First-principles data

With LDA, we obtain for Ti2ZnAl intermetallic in P4/mmm, No. 123 an enthalpy of formation of -0.3 eV atom⁻¹. Calculations on Nb5Mo intermetallic in Cmmm, No. 65 with PBEsol yield a density of states within about 0.2 eV of the Fermi energy of 1.231 states/eV per atom. Calculations on nickel zirconium fluoride (NiZrF6) in Fm-3m, No. 225 (+1.5% biaxial strain parallel to (001)) with AM05 yield a maximum site-projected spin moment of 1.711 μ_B, a strain-induced change in total energy of 5.086 meV/atom and an average in-plane stress (tensile positive) of 3.155 GPa. With HSE06, we obtain for cesium barium mercury antimonide (CsBaHgSb) in F-43m, No. 216 a computed direct gap Eg,dir of 1.534 eV. Calculations on RhCu2Al3 in P4/mmm with HSE06 (remark: doubtful: it includes the strain energy of another functional's geometry) yield an enthalpy of formation of -0.6 eV atom⁻¹. With HSE06, we obtain for CdCN2 in R-3m (+1% biaxial strain in the (0001) plane, other dimensions held) a computed band gap Eg of 3.6 eV. With PBEsol, we obtain for Y4MnFeZn2C2 in I4/mmm a total magnetic moment per atom of 0.0 Bohr magnetons per atom. Calculations on strontium hafnium zirconium phosphide (Sr2HfZrP4) in P2/m, No. 10 with BLYP yield a volume of 24 A^3/atom. With PET-OMAD-S (machine-learned potential), we obtain for BaPtWO6 in P312 a K0 of 91 GPa. With PBEsol, we obtain for cadmium zinc selenide (CdZn2Se3) in P3m1, No. 156 (1.5 GPa) a computed direct gap Eg,dir of 0.790 eV. With r²SCAN, we obtain for SnZn4Se5 in I-4 a volume of 25 A^3/atom. In the lab, unstrained TiO2 (anatase, I41/amd) shows a band gap of 3.2 eV (bulk value). Calculations on anatase titania (uniaxial strain ε = -0.8% along [001]) with HSE06 yield a computed band gap Eg of 3.7 eV. With r²SCAN, we obtain for KScGeBr3Cl3 in P1 (remark: doubtful: two programs disagree under PBEsol) a unit-cell edge length c of 6.922 Å. With MACE-MPA-0 (machine-learned potential), we obtain for CsKRb2Na4Te4 in I4mm, No. 107 an enthalpy of formation of -1.0 eV atom⁻¹. Calculations on Na2InAsIBr5 in P1, No. 1 with PET-MAD-S 1.6 (machine-learned potential) (remark: without LO-TO splitting) yield a highest phonon wavenumber at q = 0 (without LO–TO splitting) of 181 1/cm. With r²SCAN, we obtain for ZnHg2TeSSe in P21, No. 4 a VRH shear modulus G of 18.01 GPa, a Hill-averaged Young's modulus of 48.50 GPa, a νH of 0.346, a longitudinal sound velocity vl (polycrystalline) of 3.294 km/s and a transverse elastic wave velocity in the polycrystal of 1.597 km/s.